DFT results

| Formula | Case | Functional | Remark | Interatomic distance between bonded Si and H atoms [angstrom] | Length of the shortest silicon–silicon bond [angstrom] | Maximum bond distance r$_{max}$(Si–Si) [angstrom] | Bond length between surface Si and adsorbate C [angstrom] |
|---|---|---|---|---|---|---|---|
| (2×1)-reconstructed Si(100) surface with one Si–OH and one Si–H per dimer, all Si–OH on the same side of the row | surface Si atom (bonded to H and 2 Si, and to C of the adsorbate; 1.4 Å below the adsorbate-free surface's top heavy atom) beside reacted butanal (inserted into a surface Si-Si bond), coverage 0.85 per nm² | r²SCAN+rVV10 | other products may be lower | 1.50 | 2.34 | 2.36 | 1.92 |